{"formula": "bare Ru(0001)", "case": "surface Ru atom (bonded to 9 Ru, and to N and C of the adsorbate; 0.1 Å above the adsorbate-free surface's top heavy atom; one of 2 alike) beside intact adsorbed 1,2,4-triazole, coverage 0.99 per nm²", "xc": "PBEsol ΔSCF on r2SCAN+rVV10 geometries", "remark": "its lab check passed, but had no case like this", "ruthenium 3d5/2 electron binding energy below the Fermi level after calibration against a single experimental peak [eV]": 279.78, "Ru 3d5/2 core-level shift with respect to the substrate line [eV]": -0.21}